DFT results

Formula  Space group  Functional  Result
orthorhombic La₂RhIr₄B₄ (lanthanum rhodium iridium boride)  Fmmm  r2SCAN  electrons per atom (filled shells, Ir 5d) 7.8; band centre from the Fermi level (filled shells, Ir 5d) -4.12 eV; electrons per atom (filled shells, B 2p) 2.5; band centre from the Fermi level (filled shells, B 2p) -4.70 eV
trigonal CoCrTeO₆  P3̄1c  r²SCAN+U  electrons per atom (filled shells, Te 5p) 1.2; band centre from the Fermi level (filled shells, Te 5p) -6.20 eV; electrons per atom (filled shells, O 2p) 5.0; band centre from the Fermi level (filled shells, O 2p) -3.43 eV
C30H18F12N6P2RhS6  C2/m  r²SCAN+rVV10  electrons per atom (filled shells, Rh 4d) 7.7; band centre from the valence band top (filled shells, Rh 4d) -2.83 eV; electrons per atom (filled shells, C 2p) 2.4; band centre from the valence band top (filled shells, C 2p) -6.44 eV; electrons per atom (filled shells, P 3p) 0.8; band centre from the valence band top (filled shells, P 3p) -9.62 eV
cubic W-Cr-Al compound WCr₂Al  Fm3̄m  r2SCAN  electrons per atom (filled shells, W 5d) 4.9; band centre from the Fermi level (filled shells, W 5d) -2.95 eV; electrons per atom (filled shells, Cr 3d) 5.2; band centre from the Fermi level (filled shells, Cr 3d) -2.27 eV; electrons per atom (filled shells, Al 3p) 2.4; band centre from the Fermi level (filled shells, Al 3p) -3.51 eV
rhombohedral Na₃Tl₃PdO₈ (sodium thallium palladium oxide)  R3̄m  r2SCAN  electrons per atom (filled shells, O 2p) 5.0; band centre from the valence band top (filled shells, O 2p) -2.14 eV
cubic Sr₄MgTi₃O₁₂ (strontium magnesium titanium oxide)  Im3̄m  r2SCAN  electrons per atom (filled shells, Ti 3d) 2.0; band centre from the Fermi level (filled shells, Ti 3d) -3.12 eV; electrons per atom (filled shells, O 2p) 5.1; band centre from the Fermi level (filled shells, O 2p) -1.98 eV
orthorhombic Ta₃GaN (tantalum gallium nitride)  Cmcm  r2SCAN  electrons per atom (filled shells, N 2p) 4.0; band centre from the Fermi level (filled shells, N 2p) -6.70 eV
La2PdCu3  Pmm2  r2SCAN  electrons per atom (filled shells, La 5d) 2.2; band centre from the Fermi level (filled shells, La 5d) -2.36 eV; electrons per atom (filled shells, La 4f) 0.2; band centre from the Fermi level (filled shells, La 4f) -2.12 eV; electrons per atom (filled shells, Pd 4d) 9.3; band centre from the Fermi level (filled shells, Pd 4d) -3.28 eV
hexagonal Sc₃CuAl₃Si₂ (scandium copper aluminum silicide)  P6̄2m  r2SCAN  electrons per atom (filled shells, Sc 3d) 2.0; band centre from the Fermi level (filled shells, Sc 3d) -2.22 eV; electrons per atom (filled shells, Cu 3d) 9.7; band centre from the Fermi level (filled shells, Cu 3d) -4.23 eV; electrons per atom (filled shells, Al 3p) 2.4; band centre from the Fermi level (filled shells, Al 3p) -3.89 eV
tetragonal Sc₂ZrInO (scandium zirconium indium oxide)  P4/mmm  r2SCAN  electrons per atom (filled shells, In 5p) 2.7; band centre from the Fermi level (filled shells, In 5p) -2.47 eV; electrons per atom (filled shells, O 2p) 4.9; band centre from the Fermi level (filled shells, O 2p) -7.04 eV
BaFe2AsN2  P21/m  r2SCAN  electrons per atom (filled shells, As 4p) 3.9; band centre from the Fermi level (filled shells, As 4p) -3.47 eV; electrons per atom (filled shells, N 2p) 4.1; band centre from the Fermi level (filled shells, N 2p) -4.08 eV
tetragonal Ba₂SrGa₂O₆ (barium strontium gallium oxide)  I4/mmm  r2SCAN  electrons per atom (filled shells, O 2p) 5.2; band centre from the valence band top (filled shells, O 2p) -1.95 eV